Relaxed structures from a DFT study of the aqueous equilibrium [VO(H2O)5]²⁺ + H2PO4⁻ ⇌ [VO(H2PO4)(H2O)4]⁺ + H2O; ligand, in any protonation state: phosphate

They can include metastable forms and fragments. Learned potentials proposed many of the starting structures.

A dissolved species (10 H, 9 O, 1 P and 1 V atoms, charge +1, doublet), relaxed in B3LYP-D4 in a continuum of water:
21
pbc="F F F"
V 0.594 0.648 0.869
O -0.281 1.31 -0.748
P -0.486 0.648 -2.114
O -1.747 -0.318 -2.001
O 0.722 -0.062 -2.636
O -1.003 1.806 -3.057
O -0.637 -1.31 0.392
O 1.093 -0.578 2.48
O 1.461 1.868 1.364
O -1.171 1.068 1.842
O 1.945 -0.317 -0.313
H -1.634 -0.923 -1.233
H -0.974 1.613 -4.011
H -1.289 -1.555 1.069
H -0.112 -2.113 0.235
H 1.096 -1.54 2.337
H 1.927 -0.363 2.932
H -1.971 1.139 1.294
H -1.406 0.54 2.624
H 2.214 -1.214 -0.052
H 1.658 -0.347 -1.274

A dissolved species (8 H, 8 O, 1 P and 1 V atoms, charge +1, doublet), relaxed in B3LYP-D4 in a continuum of water:
18
pbc="F F F"
V 0.907 -0.622 -0.239
O -0.973 -0.176 -0.182
P -1.913 0.436 0.865
O -3.082 1.196 0.107
O -2.674 -0.808 1.477
O -1.22 1.296 1.871
O 1.208 0.925 1.006
O 1.133 -1.927 0.605
O 2.699 -0.064 -1.027
O 0.48 -1.247 -2.124
H -2.849 2.081 -0.226
H -3.298 -0.607 2.197
H 0.382 1.189 1.52
H 1.977 0.936 1.6
H 3.383 0.317 -0.449
H 3.151 -0.647 -1.662
H 1.104 -1.182 -2.868
H -0.416 -1.096 -2.47

A dissolved species (10 H, 9 O, 1 P and 1 V atoms, charge +1, doublet), relaxed in B3LYP-D4 in a continuum of water:
21
pbc="F F F"
V 0.647 0.644 0.819
O -0.268 1.277 -0.786
P -0.492 0.604 -2.143
O -1.744 -0.371 -2.003
O 0.712 -0.1 -2.683
O -1.036 1.752 -3.084
O -0.558 -1.336 0.382
O 1.253 -0.581 2.395
O 1.514 1.877 1.282
O -1.101 1.051 1.823
O 1.988 -0.316 -0.382
H -1.61 -0.978 -1.24
H -1.023 1.555 -4.037
H -1.207 -1.583 1.061
H -0.02 -2.132 0.234
H 0.655 -1.292 2.683
H 1.552 -0.127 3.201
H -1.301 0.548 2.631
H -1.918 1.077 1.294
H 1.679 -0.365 -1.335
H 2.276 -1.204 -0.112

A dissolved species (10 H, 9 O, 1 P and 1 V atoms, charge +1, doublet), relaxed in B3LYP-D4 in a continuum of water:
21
pbc="F F F"
V -0.443 1.046 0.321
O -0.793 -0.301 -1.063
P -0.758 -1.828 -1.07
O -1.599 -2.362 -2.305
O -1.148 -2.469 0.221
O 0.734 -2.159 -1.516
O 1.666 0.15 0.137
O 0.565 2.127 1.771
O 0.423 2.263 -1.134
O -1.814 1.828 0.371
O -0.722 -0.374 1.769
H -2.56 -2.41 -2.157
H -0.967 -1.265 1.376
H 0.988 -3.098 -1.476
H 1.757 -0.669 -0.383
H 2.176 0.011 0.95
H 1.294 2.699 1.475
H 0.896 1.635 2.542
H 1.378 2.117 -1.253
H 0.301 3.222 -1.033
H -1.375 -0.163 2.457

A dissolved species with 12 outer waters (34 H, 21 O, 1 P and 1 V atoms, charge +1, doublet), relaxed in B3LYP-D4 in a continuum of water:
57
pbc="F F F"
V 1.613 1.295 1.045
O 0.838 2.16 -0.556
P 0.314 1.574 -1.867
O -1.096 0.885 -1.55
O 1.255 0.578 -2.49
O -0.038 2.777 -2.797
O -0.136 -0.389 0.502
O 1.892 -0.119 2.502
O 2.752 2.315 1.459
O 0.077 2.089 2.067
O 2.669 0.094 -0.223
H -0.93 0.237 -0.794
H -0.412 2.532 -3.726
H -0.843 -0.486 1.18
H 0.138 -1.309 0.263
H 1.107 -0.353 3.072
H 2.243 -0.975 2.14
H 0.013 2.05 3.065
H -0.839 2.099 1.669
H 2.29 0.078 -1.138
H 2.82 -0.839 0.099
O 0.574 -2.885 -0.346
H -0.089 -3.587 -0.268
H 0.658 -2.68 -1.314
O 4.959 -3.842 1.338
H 4.925 -4.389 2.139
H 5.065 -4.478 0.613
O -2.267 -0.374 2.265
H -2.998 -0.976 2.061
H -2.499 0.498 1.863
O -1.39 -2.287 -4.533
H -1.909 -3.039 -4.21
H -0.59 -2.257 -3.953
O 0.822 -2.042 -2.913
H 1.624 -2.365 -3.351
H 0.966 -1.066 -2.785
O -3.883 4.25 1.206
H -3.475 4.917 1.78
H -4.749 4.079 1.607
O -1.077 2.125 -5.043
H -0.427 1.762 -5.664
H -1.63 1.349 -4.746
O 2.787 -2.203 1.061
H 2.047 -2.678 0.619
H 3.548 -2.827 1.15
O -0.224 -0.702 4.044
H -1.033 -0.68 3.478
H -0.248 -1.537 4.536
O -2.341 2.02 0.961
H -2.91 2.827 1.04
H -2.188 1.874 0.011
O -2.518 0.148 -3.917
H -2.141 0.327 -3.032
H -2.161 -0.741 -4.159
O -0.006 1.924 4.712
H -0.135 0.947 4.722
H -0.81 2.294 5.107
